LDA on r2SCAN+rVV10 geometries run on isolated slab with 8 metal-atom layers built from bulk ferroelectric Pca21 HfO2 in the (001) orientation, polar axis c, in-plane lattice relaxed, with areas as cut, bare, faces named by its polarization as cut (remark: not checked against measurements; the film left that phase as it relaxed, and what it became depends on the search) finished: surface excess energy per unit area relative to the parent crystal, averaged over both sides = 1.591 J m-2, E_rel (reference: bulk monoclinic P21/c) = 373.8 meV per cation, ΔE_vac (P+ surface minus P− surface) = 0.00 eV
one-shot HSE06 on r2SCAN+rVV10 orbitals and geometries run on freestanding (001)-oriented nonpolar Pbcn ZrO2 thin film with a thickness of 2 cation layers, indexed on a 5.0 × 5.6 × 5.2 Å cell, bare (remark: not checked against measurements; the Pbcn crystal isn't quite a minimum; the film left that phase as it relaxed, and what it became depends on the search) finished: surface excess energy per unit area relative to the parent crystal, averaged over both sides = 1.131 J m-2, E_rel (reference: bulk monoclinic P21/c) = 1105.0 meV per cation
one-shot HSE06 on r2SCAN+rVV10 orbitals and geometries run on isolated slab with 5 metal-atom layers built from bulk ferroelectric Pca21 Hf0.5Zr0.5O2 in the (111) orientation, polar axis c, Hf and Zr in alternate planes, with 2 × (O replaced by NH) on each face per 45 Å² cell (remark: not checked against measurements; includes the effect of the field from its faces' net charge) finished: surface excess energy per unit area, averaged over the top and bottom surfaces and referenced to the crystal and free NH3 and H2O at 0 K = 1.942 J m-2, energy with respect to the bulk monoclinic (P21/c) phase and isolated NH3 and H2O molecules at 0 K = 616.2 meV per cation, ΔE_rxn of the bare slab with NH3, evolving H2O, per O exchanged for NH (negative if exothermic) = 0.916 eV